Within DFT-r2SCAN, Li8MgNi [P4mm] (remark: the magnetic order is undecided) is found to have a largest atom-resolved magnetic moment of 0.18 Bohr magnetons, a μ_0M_s of 0.00 T, a Fermi-level spin polarization magnitude of 1 % and an energy by which FM order is favored over the best competing order of 1.6 meV per magnetic atom.
NaCa$_{7}$Ni$_{15}$O$_{40}$P [#6] was studied in r²SCAN+U (remark: the magnetic order is undecided), where its largest atom-resolved magnetic moment equals 1.58 Bohr magnetons, its μ_0M_s equals 0.26 T, its Fermi-level spin polarization magnitude equals 15 % and its energy by which FM order is favored over the best competing order equals -0.5 meV per magnetic atom.
Pt$_{9}$Cr$_{2}$Mg [#65] was studied in DFT-r2SCAN, where its largest atom-resolved magnetic moment equals 3.11 Bohr magnetons, its μ_0M_s equals 0.00 T, its Fermi-level spin polarization magnitude equals 0.00 % and its energy by which FM order is favored over the best competing order equals -18 meV per magnetic atom.
TiAg$_{3}$Cl$_{6}$ [#163] was studied in DFT-r2SCAN, where its largest atom-resolved magnetic moment equals 0.83 Bohr magnetons and its μ_0M_s equals 0.00 T.